Calculated properties

| crystal | space group | theory | result |
|---|---|---|---|
| MgHf2C (magnesium hafnium carbide) | R3m | r2SCAN meta-GGA | N(E) within ~0.2 eV of EF 0.590 states/eV per atom; average Fermi velocity 3.738 10⁵ m/s |
| Ta2TiO6 (tantalum titanium oxide) | P4_2/mnm | MACE-MPA-0 (machine-learned potential) | elastic stiffness coefficient c44 74.67 GPa; Hill-averaged Poisson ratio 0.329; isotropic aggregate VP 6.135 km s⁻¹; S-wave velocity of the polycrystalline material 3.096 km s⁻¹; θD^el 455.9 K |